Calculated properties

Formula & Space group & System & Functional & Remark & Principal value of A(⁶⁹Ga) closest to zero [MHz] & ⁶⁹Ga A-tensor eigenvalue of intermediate magnitude [MHz] & Principal value of A(⁶⁹Ga) with the greatest magnitude [MHz] \\
\hline
wurtzite GaN & P63mc & Li on Ga's site next to S on N's site, charge 0, spin 1/2, about Cs symmetry, nucleus: Ga with 4 N at 1.94 to 1.96 Å, 3.51 Å from the atom with the most spin, mean of 2 alike & HSE06 & the isotropic part lacks core polarization & -3.98 & -5.00 & -5.32 \\
theta-Al2O3 & C2/m & Ga on Al's site next to Si on Al's site, charge 0, spin 1/2, on the Al site with 4 O at a mean 1.77 Å and the Al site with 4 O at a mean 1.77 Å, about C1 symmetry, nucleus: Ga with 4 O at 1.84 to 1.95 Å, part of the defect, 2.56 Å from the atom with the most spin & HSE06 & this charge is never the stable one; the isotropic part lacks core polarization & 1611 & 1617 & 1765 \\
zincblende GaAs & - & nearest-neighbor v$_{Ga}$–B$_{Ga}$ pair, charge -2, spin 1/2, about Cs symmetry, nucleus: Ga with 4 As at 2.45 to 2.49 Å, 6.1 Å from the atom with the most spin, mean of 2 alike & HSE06 & the isotropic part lacks core polarization & 39.7 & 40.2 & 56.2 \\
β-Ga$_2$O$_3$ & - & nearest-neighbor In$_{Ga}$–Be$_{Ga}$ pair, charge 0, spin 1/2, on the Ga site with 4 O at a mean 1.84 Å and the Ga site with 6 O at a mean 2.00 Å, about C1 symmetry, nucleus: Ga with 4 O at 1.83 to 1.87 Å, 3.15 Å from the atom with the most spin & HSE06 & the isotropic part lacks core polarization & -6.21 & -7.59 & -7.80 \\